Mg3ZrIr4 (P4/mmm), neutral Mg vacancy (site 3 of 3), 32-atom cell; r2SCAN meta-GGA; average outward displacement of the defect's nearest neighbors -0.043 Å; maximum change in position of a host atom 0.067 Å
ordered Ta0.25Nb0.75As0.125P0.875 (No. 6), V_P^0 defect (site 2 of 7), 32-atom cell; r2SCAN meta-GGA; average outward displacement of the defect's nearest neighbors 0.022 Å; maximum change in position of a host atom 0.068 Å
La3CrAl3Ge2 (P31m), neutral Ge vacancy, 27-atom cell; GGA-PBEsol; average outward displacement of the defect's nearest neighbors 0.010 Å; maximum change in position of a host atom 0.126 Å
Cu2ZnSnS4 (I-4), neutral Sn vacancy, 32-atom cell; r2SCAN meta-GGA; average outward displacement of the defect's nearest neighbors -0.061 Å; maximum change in position of a host atom 0.169 Å
Rb5NaO2Te (No. 123), V_Rb^0 defect (12-fold site), 36-atom cell; r2SCAN meta-GGA; average outward displacement of the defect's nearest neighbors 0.263 Å; maximum change in position of a host atom 0.268 Å
Rh3InPbS2 (No. 166), Rh_S^0 defect, 28-atom cell; r2SCAN meta-GGA; average outward displacement of the defect's nearest neighbors -0.030 Å; maximum change in position of a host atom 0.311 Å
BaPtSi3 (No. 107), V_Pt^0 defect, 25-atom cell; r2SCAN meta-GGA; average outward displacement of the defect's nearest neighbors 0.225 Å; maximum change in position of a host atom 0.383 Å
ScHf4N4 (No. 87), V_Sc^0 defect, 36-atom cell; r2SCAN meta-GGA; average outward displacement of the defect's nearest neighbors 0.071 Å; maximum change in position of a host atom 0.072 Å
MgGaAlO4 (C2/m), neutral Al-on-Mg antisite, 42-atom cell; r2SCAN meta-GGA; average outward displacement of the defect's nearest neighbors -0.053 Å; maximum change in position of a host atom 0.139 Å
MgLa3Al2 (No. 164), V_La^0 defect (next to 4 Al and 4 Mg), 48-atom cell; r2SCAN meta-GGA; average outward displacement of the defect's nearest neighbors -0.559 Å; maximum change in position of a host atom 3.288 Å
Mg2La3Al7 (No. 166), V_Mg^0 defect, 48-atom cell; r2SCAN meta-GGA; average outward displacement of the defect's nearest neighbors -0.093 Å; maximum change in position of a host atom 0.126 Å
La6GeP2Te3 (No. 2), V_La^0 defect (next to 2 Ge, 1 P and 3 Te), 36-atom cell; r2SCAN meta-GGA; average outward displacement of the defect's nearest neighbors 0.064 Å; maximum change in position of a host atom 0.185 Å
SrRh2Sn2 (P4/nmm), neutral Rh-on-Sn antisite (4-fold site), 30-atom cell; r2SCAN meta-GGA; average outward displacement of the defect's nearest neighbors -0.026 Å; maximum change in position of a host atom 0.120 Å
Sc3In3AlN7 (No. 160), Al_Sc^0 defect (site 3 of 3), 42-atom cell; r2SCAN meta-GGA; average outward displacement of the defect's nearest neighbors -0.097 Å; maximum change in position of a host atom 0.098 Å
Au3SnSb2 (No. 139), V_Au^0 defect (next to 5 Sb and 1 Sn), 30-atom cell; r2SCAN meta-GGA; average outward displacement of the defect's nearest neighbors 0.208 Å; maximum change in position of a host atom 0.245 Å
ZnGaSnSb3 (No. 44), Sb_Sn^0 defect, 30-atom cell; r2SCAN meta-GGA; average outward displacement of the defect's nearest neighbors 0.062 Å; maximum change in position of a host atom 0.070 Å
anticotunnite dilithium sulfide, V_Li^0 defect (3-fold site), 48-atom cell; r2SCAN meta-GGA; average outward displacement of the defect's nearest neighbors 0.134 Å; maximum change in position of a host atom 0.185 Å
Y3Ru2Al9 (No. 71), V_Ru^0 defect, 28-atom cell; r2SCAN meta-GGA; average outward displacement of the defect's nearest neighbors 0.024 Å; maximum change in position of a host atom 0.096 Å
RbSO2H (C2/m), neutral Rb vacancy (5-fold site), 40-atom cell; r2SCAN meta-GGA; average outward displacement of the defect's nearest neighbors -0.027 Å; maximum change in position of a host atom 0.330 Å
Ca2TaPt3Ge4 (No. 115), V_Pt^0 defect (8-fold site), 30-atom cell; r2SCAN meta-GGA; average outward displacement of the defect's nearest neighbors -0.023 Å; maximum change in position of a host atom 0.056 Å
PbSn2S2Se (P21), neutral Sn vacancy, 24-atom cell; GGA-PBEsol; average outward displacement of the defect's nearest neighbors 0.233 Å; maximum change in position of a host atom 0.547 Å
ordered In0.5Al0.5P0.125As0.875 (No. 160), V_As^0 defect (site 5 of 7), 48-atom cell; r2SCAN meta-GGA; average outward displacement of the defect's nearest neighbors -0.327 Å; maximum change in position of a host atom 0.444 Å
Ta3MoSi2 (No. 42), V_Ta^0 defect (next to 3 Mo, 4 Si and 8 Ta), 36-atom cell; r2SCAN meta-GGA; average outward displacement of the defect's nearest neighbors -0.025 Å; maximum change in position of a host atom 0.128 Å
RaThN2 (No. 194), Th_Ra^0 defect, 32-atom cell; r2SCAN meta-GGA; average outward displacement of the defect's nearest neighbors -0.429 Å; maximum change in position of a host atom 0.429 Å
Ti2FeIr (No. 123), V_Fe^0 defect, 32-atom cell; GGA-PBEsol; average outward displacement of the defect's nearest neighbors -0.046 Å; maximum change in position of a host atom 0.046 Å
Zr6PtPd (No. 200), Zr_Pd^0 defect, 32-atom cell; r2SCAN meta-GGA; average outward displacement of the defect's nearest neighbors 0.045 Å; maximum change in position of a host atom 0.049 Å
Sc2CoAl3 (No. 194), V_Sc^0 defect, 36-atom cell; r2SCAN meta-GGA; average outward displacement of the defect's nearest neighbors 0.000 Å; maximum change in position of a host atom 0.136 Å
WMoCrC3 (No. 156), V_Mo^0 defect, 24-atom cell; r2SCAN meta-GGA; average outward displacement of the defect's nearest neighbors 0.081 Å; maximum change in position of a host atom 0.099 Å
ordered GaTe0.375Se0.375S0.25 (No. 8), V_S^0 defect (site 1 of 2), 32-atom cell; rVV10; average outward displacement of the defect's nearest neighbors 0.222 Å; maximum change in position of a host atom 0.672 Å
C6NH6Br3 (P21/m), neutral C vacancy (site 6 of 6), 32-atom cell; r2SCAN+D3(BJ); average outward displacement of the defect's nearest neighbors -0.712 Å; maximum change in position of a host atom 0.929 Å
In6AlAs2Sb5 (No. 8), V_In^0 defect (site 3 of 6), 42-atom cell; r2SCAN meta-GGA; average outward displacement of the defect's nearest neighbors -0.448 Å; maximum change in position of a host atom 0.469 Å
SrBeAsH (No. 129), V_Be^0 defect, 32-atom cell; r2SCAN meta-GGA; average outward displacement of the defect's nearest neighbors -0.027 Å; maximum change in position of a host atom 0.080 Å